First-principles data

According to r²SCAN+rVV10, hexagonal CeYH2I4 in P-6m2 has a volume of 27.8 Å³/atom. At the r²SCAN+U level, tetragonal Ca3FeAlZr2SiO12 in I-42d shows a volume of 12.3 Å³/atom.